Calculated properties

HfC (Fm-3m), dissolved Pt, rich limits set by the pure elements or spontaneous vacancies, ignoring other compounds | RPBE on r²SCAN geometries (remark: not checked against measurements) | equilibrium interstitial diffusion activation energy Q in the Hf-rich limit, measured from its lowest-energy site: 6.58 eV | equilibrium interstitial diffusion activation energy Q in the C-rich limit, measured from its lowest-energy site: 6.22 eV
TaN (P-62m), Cr impurity, rich limits from the elemental reference phases or the onset of spontaneous vacancy formation, neglecting secondary compound phases | DFT (r2SCAN) (remark: not checked against measurements; may not be converged with the cell's size; this route is in doubt) | equilibrium interstitial diffusion activation energy Q in the Ta-rich limit, measured from its lowest-energy site: 7.59 eV | equilibrium interstitial diffusion activation energy Q in the N-rich limit, measured from its lowest-energy site: 10.29 eV
W<sub>2</sub>C (P-31m), Be impurity, rich limits from the elemental reference phases or the onset of spontaneous vacancy formation, neglecting secondary compound phases | PBEsol on r²SCAN geometries (remark: not checked against measurements) | equilibrium interstitial diffusion activation energy Q in the W-rich limit, measured from its lowest-energy site: 2.93 eV | equilibrium interstitial diffusion activation energy Q in the C-rich limit, measured from its lowest-energy site: 3.03 eV
MoC (P-6m2), dissolved Li, rich limits set by the pure elements or spontaneous vacancies, ignoring other compounds | optB86b-vdW on r²SCAN geometries (remark: not checked against measurements) | equilibrium interstitial diffusion activation energy Q in the Mo-rich limit, measured from its lowest-energy site: 3.68 eV | equilibrium interstitial diffusion activation energy Q in the C-rich limit, measured from its lowest-energy site: 3.68 eV
WC (P-6m2), Ir impurity, rich limits from the elemental reference phases or the onset of spontaneous vacancy formation, neglecting secondary compound phases | optB86b-vdW on r²SCAN geometries (remark: not checked against measurements) | equilibrium interstitial diffusion activation energy Q in the W-rich limit, measured from its lowest-energy site: 10.29 eV | equilibrium interstitial diffusion activation energy Q in the C-rich limit, measured from its lowest-energy site: 10.78 eV
V<sub>2</sub>N (P-31m), In impurity, rich limits from the elemental reference phases or the onset of spontaneous vacancy formation, neglecting secondary compound phases | RPBE on r²SCAN geometries (remark: not checked against measurements) | equilibrium interstitial diffusion activation energy Q in the V-rich limit, measured from its lowest-energy site: 5.54 eV | equilibrium interstitial diffusion activation energy Q in the N-rich limit, measured from its lowest-energy site: 6.82 eV
RuSi (Pm-3m), Os impurity, rich limits from the elemental reference phases or the onset of spontaneous vacancy formation, neglecting secondary compound phases | DFT (r2SCAN) (remark: not checked against measurements) | equilibrium interstitial diffusion activation energy Q in the Ru-rich limit, measured from its lowest-energy site: 9.30 eV | equilibrium interstitial diffusion activation energy Q in the Si-rich limit, measured from its lowest-energy site: 9.57 eV
Ni<sub>2</sub>Si (Pnma), Ti impurity, rich limits from the elemental reference phases or the onset of spontaneous vacancy formation, neglecting secondary compound phases | PBEsol on r²SCAN geometries (remark: not checked against measurements; this route is in doubt) | equilibrium interstitial diffusion activation energy Q in the Ni-rich limit, measured from its lowest-energy site: 5.57 eV | equilibrium interstitial diffusion activation energy Q in the Si-rich limit, measured from its lowest-energy site: 4.98 eV
TiSi (Pnma), Co impurity, rich limits from the elemental reference phases or the onset of spontaneous vacancy formation, neglecting secondary compound phases | RPBE on r²SCAN geometries (remark: not checked against measurements) | equilibrium interstitial diffusion activation energy Q in the Ti-rich limit, measured from its lowest-energy site: 3.69 eV | equilibrium interstitial diffusion activation energy Q in the Si-rich limit, measured from its lowest-energy site: 2.50 eV